{"formula": "As (arsenic)", "sg": "Pm-3m, #221", "xc": "PET-OMAD-S (machine-learned potential)", "polycrystalline longitudinal elastic wave velocity vl [km/s]": 4.716, "vt (polycrystal) [km/s]": 2.645, "θD^el [K]": 325.3, "experimental value": "As (rhombohedral, R-3m): Debye temperature = 275 K (298 K, calorimetric)"}
{"formula": "RuWMoO8", "sg": "Cm, #8", "case": "(100) in-plane biaxial strain of -1.5%", "xc": "DFT (LDA)", "DOS near EF (about ±0.4 eV) [states/eV per atom]": 0.235}